{"compound": "dimorphite (As4S3)", "space_group": "Pnma", "system": "+1% biaxial strain in the (001) plane", "method": "r2SCAN+D3(BJ)", "conduction-band effective mass [m0]": 1.00}